Computed values

the reaction Al(CH2CHCH2)I* → Al(CH2CHCH2)* + I* on Al/Ni-terminated NiAl(110) by optB88-vdW//rev-vdW-DF2 (remark: this method puts whole depositions too far uphill) -> reaction energy E_rxn, non-interacting separate adsorbates 0.11 eV
amorphous InGaZnO4, O atom (bonded to 1 In, 1 Ga and 1 Zn; 2.60 Å from the defect) at interstitial H (charge -1; as H on metal; nearest metals Zn at 1.7 Å, Ga at 1.7 Å, Ga at 3.1 Å, In at 3.4 Å and In at 3.4 Å) by r2SCAN meta-GGA (remark: not checked against measurements; a learned potential made the glass; usually not the lowest form at this charge; includes a lasting rearrangement of the glass; without the cell's charged background, about 0.2 eV higher per unit of positive charge; with the core hole its sign may differ) -> initial-state O 1s core-level binding energy shift relative to the O average in the defect-free film -0.49 eV, O 1s binding energy shift in the initial-state approximation, relative to the same atom without the defect -0.59 eV
single Ga atom on bicrystalline freestanding monolayer h-BN, 21.8° tilt boundary, 5-7 ring structure with B-B bonds, adsorption from the upper side, relaxed by r2SCAN+rVV10 -> electrons lost by Ga according to Bader charge analysis 0.39 e, Hirshfeld-partitioned spin magnetization on Ga 0.37 μB, total spin moment of the cell 1 μB, shortest Ga-N distance 2.51 angstrom, shortest Ga-B distance 2.52 angstrom
Y + La system (two neutral atoms in free space), lowest state found, φ defined by V(r) = (Z_1Z_2e²/4πε_0r)φ(r) by scalar-relativistic r2SCAN (remark: not checked against measurements) -> φ(r = 0.35 Å) 0.0920, φ(r = 0.4 Å) 0.0720, φ(r = 0.45 Å) 0.0581, φ(r = 0.5 Å) 0.0478, φ(r = 0.6 Å) 0.0329, φ(r = 0.7 Å) 0.0224
SiF2I2 adspecies on the Si termination of NbSi2(10-12) by rev-vdW-DF2 (remark: this method missed its lab check on binding energies) -> G_ads (harmonic), 10 Pa, 200 °C 0.76 eV, G_ads (harmonic), 10 Pa, 300 °C 1.02 eV, G_ads (harmonic), 10 Pa, 400 °C 1.27 eV
substitutional P at the Al site 4.3 Å below the Al/Rh-terminated RhAl(110) surface by rev-vdW-DF2 (remark: this method missed its lab check on pure metals) -> E_subst for P replacing Al, with μ(P) = E(PH3, gas) − (3/2)E(H2, gas) and μ(Al) = E(solid Al) per atom 1.76 eV
Al0.67Sc0.33N (wurtzite), Y content 16.7% of cation sites, stress-free, Al24Sc16Y8N48 SQS supercell, one configuration by r2SCAN+rVV10 -> static dielectric constant perpendicular to c at fixed strain 10.63, c-axis static dielectric constant, strain-clamped 15.77
wurtzite AlN with O on 6.25% of the anion sites and compensating vacancies on 2.08% of the cation sites, (0001) film at 0% biaxial strain, Al47N45O3 cell by DFT-LDA (remark: not checked against measurements) -> unit-cell edge length a 3.089 angstrom, c-axis length 4.933 angstrom
CH3C(ads) → CH2C(ads) + H(ads) on CoAl(110) with mixed Al/Co termination by r2SCAN+rVV10//rev-vdW-DF2 (remark: not checked against measurements; the slab's lower magnetic state isn't used) -> reaction energy E_rxn, non-interacting separate adsorbates -0.33 eV
Mo solute at the (20-21)[1-210] STGB in hcp Ru, on Ru sites, solute coverage 1.39 atoms/nm² by r2SCAN meta-GGA -> minimum Mo-Ru distance 2.67 angstrom, Bader charge of the Mo solute 0.84 e, solute-induced expansion normal to the boundary (relative to the clean boundary) 0.02 angstrom
beta-Si3N4 [P63/m], Ge on Si's site, in its lowest form at each charge by r2SCAN meta-GGA (remark: not checked against measurements) -> relaxation volume of the defect with charge 0 4.1 Å^3, dE_f/dε for biaxial strain in the (001) plane, tension positive, q = 0 -102 meV/%, strain derivative of the defect formation energy for uniaxial stress along [100] (tensile strain positive), charge state 0, minimum over defect orientations -34 meV/%, strain derivative of the defect formation energy for uniaxial stress along [100] (tensile strain positive), charge state 0, maximum over defect orientations -24 meV/%
CH2CHCHCHCHCHCC* dissociation to CHCHCHCHCHCHCC* + H* at the (111) surface of copper by harmonic transition-state theory on optB88-vdW//rev-vdW-DF2 (remark: the same calculation in rev-vdW-DF2 missed its lab check on barriers) -> log10 of the forward rate constant in s⁻¹ at 200 °C -2.4, log10 of the forward rate constant in s⁻¹ at 300 °C 0.2, log10 of the forward rate constant in s⁻¹ at 400 °C 2.1, log10 of the reverse rate constant in s⁻¹ at 300 °C, per site at unit coverages 6.9